Ba₂BiVO₆ in Cmc2₁, #36 was studied in r²SCAN (remark: signs depend on the cell's orientation), where its piezoelectric strain coefficient (d15) equals -5.4 pC/N, its piezoelectric strain coefficient (d24) equals -13.7 pC/N, its piezoelectric strain coefficient (d31) equals 0.5 pC/N, its piezoelectric strain coefficient (d32) equals 2.7 pC/N and its piezoelectric strain coefficient (d33) equals 2.2 pC/N.
AgZn₂AlTe₄ in I-42m, #121 was studied in r2SCAN+rVV10 and r2SCAN (remark: signs depend on the cell's orientation), where its piezoelectric strain coefficient (d14) equals -0.5 pC/N and its piezoelectric strain coefficient (d36) equals 1.5 pC/N.
TeSe₂ in P2₁, #4 was studied in r2SCAN+rVV10 and r2SCAN (remark: signs depend on the cell's orientation), where its piezoelectric strain coefficient (d34) equals -36.5 pC/N and its piezoelectric strain coefficient (d36) equals 18.0 pC/N.
Within r²SCAN, KCaP3O9 in P-6c2 (remark: signs depend on the cell's orientation) is found to have a piezoelectric strain coefficient (d22) of 1.7 pC/N.
clinohedrite (CaZnSiO₄·H₂O) was studied in r²SCAN (remark: signs depend on the cell's orientation), where its piezoelectric strain coefficient (d11) equals -3.7 pC/N, its piezoelectric strain coefficient (d12) equals 2.1 pC/N, its piezoelectric strain coefficient (d13) equals -0.6 pC/N, its piezoelectric strain coefficient (d15) equals 0.5 pC/N, its piezoelectric strain coefficient (d24) equals -1.9 pC/N and its piezoelectric strain coefficient (d26) equals 0.5 pC/N.
BaCu₂SnSeS₃ in P1, #1 was studied in r2SCAN+rVV10 and r2SCAN (remark: signs depend on the cell's orientation), where its piezoelectric strain coefficient (d31) equals -1.4 pC/N, its piezoelectric strain coefficient (d32) equals -2.3 pC/N, its piezoelectric strain coefficient (d33) equals 4.7 pC/N, its piezoelectric strain coefficient (d34) equals -1.9 pC/N, its piezoelectric strain coefficient (d35) equals -6.4 pC/N and its piezoelectric strain coefficient (d36) equals 8.8 pC/N.
ordered CuGaTe₀.₅S₁.₅ in C2, #5 was studied in r²SCAN (remark: signs depend on the cell's orientation), where its piezoelectric strain coefficient (d34) equals -0.4 pC/N and its piezoelectric strain coefficient (d36) equals 0.4 pC/N.
TlSbP₂S₆ in P2₁, #4 was studied in r2SCAN+rVV10 and r2SCAN (remark: signs depend on the cell's orientation), where its piezoelectric strain coefficient (d34) equals 5.3 pC/N and its piezoelectric strain coefficient (d36) equals -5.3 pC/N.
Within r²SCAN, Cu₂HgSiSe₂S₂ in Fmm2, #42 (remark: signs depend on the cell's orientation) is found to have a piezoelectric strain coefficient (d15) of -19.1 pC/N, a piezoelectric strain coefficient (d24) of 11.8 pC/N, a piezoelectric strain coefficient (d31) of 1.9 pC/N, a piezoelectric strain coefficient (d32) of 1.8 pC/N and a piezoelectric strain coefficient (d33) of -0.8 pC/N.
CaInGaF₆ in P312, #149 was studied in r²SCAN (remark: signs depend on the cell's orientation), where its piezoelectric strain coefficient (d14) equals 33.2 pC/N and its piezoelectric strain coefficient (d22) equals -44.6 pC/N.
Li₂SnTeO₆ in Pnn2, #34 was studied in r²SCAN (remark: signs depend on the cell's orientation), where its piezoelectric strain coefficient (d15) equals 0.6 pC/N, its piezoelectric strain coefficient (d24) equals 7.6 pC/N, its piezoelectric strain coefficient (d31) equals -0.4 pC/N, its piezoelectric strain coefficient (d32) equals 2.2 pC/N and its piezoelectric strain coefficient (d33) equals -1.6 pC/N.
FeIn₂TeSe₃ in P1, #1 was studied in r2SCAN+rVV10 and PBEsol+U (remark: signs depend on the cell's orientation), where its piezoelectric strain coefficient (d21) equals -0.1 pC/N, its piezoelectric strain coefficient (d22) equals -0.3 pC/N, its piezoelectric strain coefficient (d23) equals 1.2 pC/N, its piezoelectric strain coefficient (d24) equals 3.4 pC/N, its piezoelectric strain coefficient (d25) equals 3.8 pC/N and its piezoelectric strain coefficient (d26) equals -0.7 pC/N.
Within r2SCAN+rVV10 and r2SCAN, ZnInAlTe₄ in I-4, #82 (remark: signs depend on the cell's orientation) is found to have a piezoelectric strain coefficient (d14) of -3.6 pC/N, a piezoelectric strain coefficient (d15) of 1.8 pC/N, a piezoelectric strain coefficient (d31) of 1.6 pC/N and a piezoelectric strain coefficient (d36) of -6.6 pC/N.
Within r2SCAN+rVV10 and r2SCAN, AuAsS in Pca2₁, #29 (remark: signs depend on the cell's orientation) is found to have a piezoelectric strain coefficient (d15) of -0.8 pC/N, a piezoelectric strain coefficient (d24) of 2.8 pC/N, a piezoelectric strain coefficient (d31) of -7.2 pC/N, a piezoelectric strain coefficient (d32) of 1.1 pC/N and a piezoelectric strain coefficient (d33) of 3.5 pC/N.
CaFeSn(PO₄)₃ in R3c, #161 was studied in r2SCAN+U and HSE06 (remark: signs depend on the cell's orientation), where its piezoelectric strain coefficient (d15) equals 1.2 pC/N, its piezoelectric strain coefficient (d22) equals -0.1 pC/N, its piezoelectric strain coefficient (d31) equals 0.5 pC/N and its piezoelectric strain coefficient (d33) equals 1.0 pC/N.
NiCo4VS8 in R3m was studied in r2SCAN+U and HSE06 (remark: signs depend on the cell's orientation), where its piezoelectric strain coefficient (d31) equals 0.8 pC/N, its piezoelectric strain coefficient (d32) equals 1.9 pC/N, its piezoelectric strain coefficient (d33) equals -2.6 pC/N and its piezoelectric strain coefficient (d35) equals 4.3 pC/N.
Within r2SCAN+rVV10 and r2SCAN, Zn₂SnSe₄ in I-42m, #121 (remark: signs depend on the cell's orientation) is found to have a piezoelectric strain coefficient (d14) of -3.6 pC/N and a piezoelectric strain coefficient (d36) of -5.3 pC/N.
In the lab, NaLiSO4 (P31c) shows a piezoelectric coefficient d31 of 0.01 pC/N and a piezoelectric coefficient d33 of 0.3 pC/N. trigonal NaLiSO₄ was studied in r²SCAN (remark: signs depend on the cell's orientation), where its piezoelectric strain coefficient (d11) equals -2.1 pC/N, its piezoelectric strain coefficient (d15) equals -0.1 pC/N, its piezoelectric strain coefficient (d31) equals 0.0 pC/N and its piezoelectric strain coefficient (d33) equals -1.0 pC/N.
ordered AgAlTe₁.₅Se₀.₅ in C2, #5 was studied in r2SCAN+rVV10 and r2SCAN (remark: signs depend on the cell's orientation), where its piezoelectric strain coefficient (d34) equals 4.9 pC/N and its piezoelectric strain coefficient (d36) equals 4.8 pC/N.
MnAlW₂O₈ in Pc, #7 was studied in r2SCAN+U and HSE06 (remark: signs depend on the cell's orientation), where its piezoelectric strain coefficient (d11) equals -0.4 pC/N, its piezoelectric strain coefficient (d12) equals -1.1 pC/N, its piezoelectric strain coefficient (d13) equals 1.1 pC/N, its piezoelectric strain coefficient (d15) equals 4.7 pC/N, its piezoelectric strain coefficient (d24) equals 1.9 pC/N and its piezoelectric strain coefficient (d26) equals -1.1 pC/N.
Mg₃Fe₃(PO₄)₄ in P1, #1 was studied in r2SCAN+U and HSE06 (remark: signs depend on the cell's orientation), where its piezoelectric strain coefficient (d31) equals 0.1 pC/N, its piezoelectric strain coefficient (d32) equals -0.1 pC/N, its piezoelectric strain coefficient (d33) equals -0.2 pC/N, its piezoelectric strain coefficient (d34) equals 0.1 pC/N, its piezoelectric strain coefficient (d35) equals 0.4 pC/N and its piezoelectric strain coefficient (d36) equals -0.1 pC/N.
Within r²SCAN, ordered K₀.₅Li₀.₅NH₂SO₃ in P2₁, #4 (remark: signs depend on the cell's orientation) is found to have a piezoelectric strain coefficient (d14) of 3.2 pC/N, a piezoelectric strain coefficient (d16) of -1.6 pC/N, a piezoelectric strain coefficient (d21) of -2.1 pC/N, a piezoelectric strain coefficient (d22) of -5.3 pC/N, a piezoelectric strain coefficient (d23) of 5.8 pC/N and a piezoelectric strain coefficient (d25) of 2.6 pC/N.
Within r²SCAN, Ba4Ti11O26 in P1 (remark: signs depend on the cell's orientation) is found to have a piezoelectric strain coefficient (d31) of 2.1 pC/N, a piezoelectric strain coefficient (d32) of -3.9 pC/N, a piezoelectric strain coefficient (d33) of -3.4 pC/N, a piezoelectric strain coefficient (d34) of -6.3 pC/N, a piezoelectric strain coefficient (d35) of 0.2 pC/N and a piezoelectric strain coefficient (d36) of 0.9 pC/N.
Mg₂InIrO₆ in R3, #146 was studied in r2SCAN and HSE06 (remark: signs depend on the cell's orientation), where its piezoelectric strain coefficient (d11) equals -2.3 pC/N, its piezoelectric strain coefficient (d14) equals 0.0 pC/N, its piezoelectric strain coefficient (d15) equals 3.0 pC/N, its piezoelectric strain coefficient (d22) equals 1.2 pC/N, its piezoelectric strain coefficient (d31) equals -0.6 pC/N and its piezoelectric strain coefficient (d33) equals 0.0 pC/N.